When an In atom (bonded to 5 O; 3.95 Å from the defect) at an O vacancy (charge +2; the missing O was bonded to 1 In, 1 Ga and 1 Zn; nearest metals Ga at 1.8 Å, Zn at 1.8 Å, In at 2.2 Å, Zn at 2.8 Å and Zn at 3.3 Å) in InGaZnO$_{4}$ in a low-density amorphous state at 5.53 g/cm³ is calculated with HSE06 on r²SCAN geometries (remark: such values missed their lab check, which had only other elements; a learned potential made the glass; the sign means little, as η is near 1), the ¹¹⁵In quadrupolar coupling constant C_Q is 283 MHz.
When Al(dmap)(CH3) adsorbed on Al/Ni-terminated NiAl(110) (dmap: 1-dimethylamino-2-propoxide) is calculated with optB88-vdW//rev-vdW-DF2 (remark: the same calculation in rev-vdW-DF2 missed its lab check), the formation energy (reference states: Al(s), CH$_{4}$(g), H$_{2}$O(g), NH$_{3}$(g), H$_{2}$(g)) is 1.55 eV.
When HfCl4 adsorbed on a full inhibitor layer of hexanethiol (bound by HexSH + OH* → C6H13S* + H2O; 4.2 per nm²) on amorphous HfO2 with 6.7 OH per nm² (1.19 nm² cell, gas at 10 Pa) is calculated with transition-state theory on HSE06-D3(BJ)//r²SCAN+rVV10 (remark: not checked against measurements; one patch of a glass that a learned potential made; the adsorbed precursor has a lower state, perhaps behind a barrier; with estimated vibrations), the lg θ$_{eq}$ for molecular adsorption at 250 °C, with no reactions considered is -3.1.
We ran binary-encounter-Bethe (BEB) theory on Hartree-Fock orbitals with an ωB97M-V threshold on gaseous BBr2I (name: dibromoiodoborane) (remark: not checked against measurements) and found that its peak total electron-impact ionisation cross-section is 14.2 Å² and its electron energy E$_{max}$ at peak ionization cross section is 60 eV.
When LiPdIn$_{2}$ (space group Fm$\bar{3}$m) is calculated with r²SCAN + Boltzmann transport with electron-phonon scattering (remark: this method missed its lab check), the ρ$_{ph}$(295 K) is 9.55 micro-ohm cm and the EMFP at 295 K (ρλ product / phonon-limited resistivity) is 12.7 nm.
When the surface reaction cyclo[CH$_{2}$CH$_{2}$CH$_{2}$CHCH](ads) → cyclo[CH$_{2}$CH$_{2}$CHCHCH](ads) + H(ads) on Rh(111) is calculated with rev-vdW-DF2 (remark: not checked against measurements), the Δ$_{r}$E for separately adsorbed species is -0.28 eV.
We ran r²SCAN with HSE06 band edges on interstitial B in bixbyite In2O3 (space group Ia-3) (with the pure elements as reservoirs) (remark: a lower state may be missing; an unsure finite-size correction; not checked against measurements) and found that its formation energy (E$_{F}$ = E$_{g}$/2) is -4.34 eV and its most stable charge state with the Fermi level at midgap is 3 e.
When the reaction N-H* + SiMe2(C2H4CF3)(NMe2) → N-SiMe2(C2H4CF3)* + HNMe2 (SiMe2(C2H4CF3)(NMe2) = (dimethylamino)dimethyl(3,3,3-trifluoropropyl)silane) on a-Si$_{3}$N$_{4}$ surface bearing 4.3 NH$_{2}$ groups and 4.3 NH groups per nm² (1.16 nm² cell) is calculated with HSE06-D3(BJ)//r²SCAN+rVV10 (remark: r2SCAN+rVV10 missed its lab check on barriers; its edge-sharing tetrahedra may be unusually reactive; one patch of a glass that a learned potential made; the slab has a lower form), the reaction barrier from the adsorbed state is 1.36 eV and the transition-state energy relative to the separated reactants is 0.46 eV.
When the reaction Si-O + HCl → Si-Cl + H-O of one molecule with one Si-O bond in organosilicate glass (SiCOH) with CH3/Si = 2/3 (Si$_{27}$C$_{18}$O$_{45}$H$_{54}$ model) (at one 1.62 Å bond picked as typical, with the attacked Si bonded to 3 O and 1 C, and the leaving O to 2 Si at an angle of 150° to the bond) is calculated with PBE0-D3(BJ) on r²SCAN+rVV10 geometries (remark: not checked against measurements; the glass is a bond-switching model), the energy of the pre-reaction complex relative to the gas-phase molecule and the bare glass is -0.38 eV.
When SiBr$_{4}$/hydroxylated anatase TiO$_{2}$(001), terminal OH density 4.7 nm⁻² (coverage 0.78 per nm², intact) is calculated with r²SCAN+rVV10 (remark: the real surface's reconstruction is left out), the deformation energy of the substrate is 2.63 eV, the E$_{def}$(adsorbate) is 2.78 eV, the interaction energy of the deformed adsorbate and surface is -6.06 eV, the nonlocal vdW term of the adsorption energy is -0.65 eV, the change in zero-point energy upon adsorption is 0.02 eV and the maximum harmonic frequency of the adsorbate is 850 cm-1.
We ran a collision-limit estimate on r²SCAN-D4//PBE0-D3(BJ) on the gas-phase reaction AlMe3(PH3) → AlMe3 + PH3 (remark: not checked against measurements; at the collision or kT/h limit) and found that its common logarithm of an upper bound on the high-pressure-limit rate constant in s⁻¹ at 300 °C is 13.1.
When a free monolayer of h-BN is calculated with r²SCAN+rVV10 (remark: a thin slab's edges, which may be those of its other face), the energy of the top of the valence band relative to the vacuum level is -6.03 eV.
When the reaction Si-O + NH3 → Si-NH2 + H-O of one molecule with one Si-O bond in amorphous Si$_{36}$F$_{8}$O$_{68}$ representing fluorosilicate glass (SiOF) with 7 at.% F (at one 1.62 Å bond picked as typical, with the attacked Si bonded to 4 O, and the leaving O to 2 Si at an angle of 150° to the bond) is calculated with r²SCAN+rVV10 (remark: barely checked against measurements; the glass is a bond-switching model; probably about 0.2 eV too low, to judge by coupled cluster on molecules), the relative TS energy ΔE$_{TS}$ (w.r.t. the gas-phase reactant and guest-free glass) is 1.46 eV and the activation barrier ΔE‡ referenced to the molecule's most stable precursor state at the bond is 1.87 eV.
We ran rev-vdW-DF2 on an ordered monolayer of the phosphonic acid C11H23O3P (R-PO(OH)2 → RPO3H* + H*, R = undec-10-enyl, H* on a surface anion) on clean (0001) facet of α-phase Al$_{2}$O$_{3}$ (2.56 molecules per nm², 1 per cell) (remark: protons moved, so the layer isn't quite the equation's product; includes a rearrangement of the surface) and found that its count of tail torsion angles in the gauche state is 0 per cell, its number of adsorbate–surface bonds averaged over the molecules is 3 per molecule and its average O–Al bond length (molecule–surface) is 1.82 Å.
When the Al(CH₃)₃* + RhCl(PF₃)₂* → Al(CH₃)₃Cl* + Rh(PF₃)₂* step on the (110) surface of RhAl with mixed Al/Rh termination is calculated with harmonic transition-state theory on r²SCAN+rVV10//rev-vdW-DF2 (remark: the same calculation in rev-vdW-DF2 missed its lab check on barriers; a pose with a barely broken bond is lower; only an estimate, as no saddle converged), the log10(k$_{rev}$/s⁻¹) at 300 °C, per site at unit coverages is 7.7.
We ran rev-vdW-DF2 on r²SCAN+rVV10 geometries on Na/1H-MoSe$_{2}$ free-standing monolayer with one Se2 double vacancy, both Se atoms of a column removed (one Na atom) (remark: the same calculation in r2SCAN+rVV10 missed its lab check) and found that its E$_{b}$ at the lowest-energy site, relative to the free atom (positive = bound) is 1.90 eV, its penetration transition-state energy vs. free atom is 2.35 eV, its ΔE at the most stable site, relative to an adatom on the defect-free sheet is -1.03 eV and its saddle-point energy for permeation through the sheet, relative to an adatom on the pristine sheet is 3.22 eV.
When tetrakis(ethylmethylamido)hafnium adsorbed on clean (111) facet of Pt (1.07 nm² cell) is calculated with r²SCAN+rVV10 (remark: crowded by its periodic images; its electronic state is in doubt), the adsorption energy for molecular (undissociated) adsorption, negative if favorable is -4.21 eV.
When the aqueous reaction H2O + GeHF(GeH3)2 → GeH4 + GeHF(OH)(GeH3) (undissociated molecules at 1 mol/L in pure water, no explicit solvent) is calculated with ωB97M-V/C-PCM//B3LYP-D4 (remark: checked against only a few measurements), the Gibbs free energy of reaction at 25 °C is -17.5 kJ/mol.
When the TiN(100)-supported Ir_6 cluster (bare support) (unreacted with the surface) is calculated with RPBE (remark: the same calculation in r2SCAN+rVV10 missed its lab check; a larger cell may hold a lower, longer shape), the energy of the heaped or upright form less the flat-lying form is -1.13 eV.
We ran r²SCAN+rVV10 on wurtzite Al0.67Sc0.33N with In on 12.5% of the cation sites (stress-free, one quasi-random Al26Sc16In6N48 cell, uniform polarization reversal through the layered hexagonal structure) and found that its average volume per cation in the transition-state structure is 23.10 Å³, its axial ratio c/a at the transition state is 1.279 and its calculated band-gap energy (at the transition state) is 2.17 eV.
When B replacing Sb in zinc blende GaSb (space group F$\bar{4}$3m) is calculated with r²SCAN+rVV10 with HSE06 band edges + a hydrogenic model with r²SCAN's band mass (remark: an unsure finite-size correction; spin-orbit coupling matters here, and is left out), the acceptor ionization energy (0/-1) is 0.02 eV, the acceptor level (0/-1) below E$_{c}$ is 0.86 eV, the double acceptor level (-1/-2) above E$_{v}$ is 0.06 eV and the double acceptor level (-1/-2) below E$_{c}$ is 0.81 eV.
We ran HSE06 on r²SCAN geometries on a Zn atom (with a share of the trapped electrons; neighbours O at 1.98, 2.02 and 2.09 Å; nearest metal In at 2.64 Å; 2.36 Å from the defect) at interstitial H (charge -1; as a hydroxyl; nearest metals Zn at 2.4 Å, Zn at 2.5 Å, In at 2.5 Å, In at 2.9 Å and In at 3.3 Å) in amorphous In-Ga-Zn oxide (In:Ga:Zn = 5:1:3) (remark: such values missed their lab check; a learned potential made the glass; it may ionize in a larger cell; metals trap two of the electrons, and in HSE06 such forms are almost never as stable as charge +1; includes a lasting rearrangement of the glass) and found that its ⁶⁷Zn quadrupolar coupling constant C_Q is -19.1 MHz and its EFG asymmetry parameter η is 0.20.
We ran r²SCAN+rVV10 on an O atom (in C4H12NO3Si; bonded to H and O; accepting 2 H bonds from O, donating an H bond to O) of the adsorbed product of the step O-SiMe2(NMe2)* + O3 → O-SiMe2(NMeCH2-OOOH)* (earlier: SiMe2(NMe2)2 binds at O-H and loses NMe2 as HNMe2) on hydroxylated α-cristobalite SiO$_{2}$(101) (single silanols, 4.9 OH/nm²) (coverage 0.61 per nm²) (remark: the product may have lower forms) and found that its bond length d(O-H) is 1.01 Å, its length of the O–O bond is 1.41 Å, its shortest accepted hydrogen-bond distance r(H···A) with O as donor is 1.86 Å, its H···O hydrogen-bond length (as donor) is 1.56 Å and its height above the topmost non-hydrogen atom of the adsorbate-free surface is 1.0 Å.
When an H atom (neighbours In at 1.97 Å (which has 5 O), In at 1.98 Å (5 O); nearest O at 2.56 and 2.79 Å) at an O vacancy holding one H (charge +1; as H on metal; the missing O was bonded to 4 In; nearest metals In at 2.1 Å, In at 2.1 Å, In at 2.4 Å, In at 2.5 Å and In at 3.6 Å) in amorphous oxide of In and Zn in the atomic ratio 1:1 is calculated with LAK on r²SCAN geometries (remark: such values missed their lab check, which had only other elements; a learned potential made the glass), the ²H quadrupole coupling C_Q (eQV_zz/h) is 0.049 MHz and the EFG asymmetry parameter η is 0.24.
We ran TASK on orthorhombic Ni$_{3}$Sb (with the a axis shorter than b) (remark: not checked against measurements) and found that its S$_{F}$, summed over both spins is 35.7 Å⁻², its Fermi velocity averaged over the Fermi surface is 4.72 ×10⁵ m/s and its g(E$_{F}$), electronic density of states per atom at the Fermi level is 0.678 states/(eV atom).
When a slab of GaN(0001) passivated with OH on ¾ of its uppermost Ga atoms and H$_{2}$O on the remaining ¼, after one-for-one replacement of OH by Br to a coverage of 5.7 Br/nm² (1.05 nm² cell) is calculated with r²SCAN+rVV10 (remark: a rebuilt layer, which a real surface needn't reach; the polar slab has an unscreened field; the starting surface has a lower form), the mean Bader charge before modification of surface Ga bonded to 1 Br of the added atoms is 1.74 e, the mean Bader charge of surface Ga bonded to 1 added Br, after modification is 1.61 e, the mean Ga–N back-bond length before modification, for back bonds that stay intact, surface Ga bonded to 1 of the added Br is 1.937 Å and the average backbond length to N after the modification for surface Ga bound to 1 of the added Br (intact backbonds only) is 1.944 Å.
When gaseous GaF3⁻ (doublet, anion of: gallium trifluoride) is calculated with ωB97X-D3(BJ), the Hirshfeld charge of the gallium atom is 0.24 e, the Hirshfeld net atomic charge on each fluorine is -0.41 e, the integrated spin density on the Ga atom (Hirshfeld partitioning) is 0.79 and the Hirshfeld N$_{α}$ − N$_{β}$ for each F atom is 0.07.
We ran HSE06 (partly with r²SCAN force constants) + T-matrix and Boltzmann transport on vanadium replacing C in 4H-SiC (4H polytype, quasi-cubic (k) C site, neutral, 3 unpaired electrons, V relaxed off the site, like an interstitial beside a vacancy, 1e20 defects/cm³, 300 K, relaxation-time approximation) (remark: the same calculation in r2SCAN missed its lab check; leaves out scattering by the defect's spin or reorientation; from a small supercell, whose images affect the defect strongly) and found that its frequency below which phonons carry 50% of the heat is 2.4 THz and its mean free path below which phonons carry 50% of the heat is 1900 nm.
We ran optB86b-vdW on a 3-layer stack of WSe2 in AbA BaB AbA stacking (sites lettered from the bottom, anions in capitals) (remark: not checked against measurements) and found that its vdW gap d$_{vdW}$ between layers 1 and 2 from the bottom (atomic plane to atomic plane) is 3.188 Å and its vdW gap d$_{vdW}$ between layers 2 and 3 from the bottom (atomic plane to atomic plane) is 3.188 Å.
When As-doped wurtzite GaN (8.33% anion substitution) (stress-free, Ga48N44As4 cell, single domain) is calculated with r²SCAN+rVV10 (remark: this method missed its lab check), the piezo coefficient d33 is 2.7 pm/V, the piezo coefficient d31 is -1.3 pm/V, the piezo coefficient d15 is -2.8 pm/V and the clamped-film piezoelectric coefficient d33,f along c is 2.07 pm/V.
When cyclo[CCCH$_{2}$CH$_{2}$CCHCH$_{2}$CH]* + O* → cyclo[CCCH$_{2}$CH$_{2}$CCCH$_{2}$CH]* + OH* on Ir(111) is calculated with rev-vdW-DF2 (remark: not checked against measurements), the Δ$_{r}$E for separately adsorbed species is 0.19 eV.
When a neutral Ti atom interacting with a neutral Rh atom in vacuum (lowest electronic state found, head-on collision, by centre-of-mass energy) is calculated with scalar-relativistic r²SCAN (remark: not checked against measurements; r2SCAN's free Ti atom has a configuration that isn't the lowest in CCSD(T)), the apsis of the collision at 1 eV is 1.523 Å, the apsis of the collision at 3 eV is 1.478 Å, the apsis of the collision at 10 eV is 1.373 Å, the apsis of the collision at 30 eV is 1.219 Å and the apsis of the collision at 100 eV is 1.003 Å.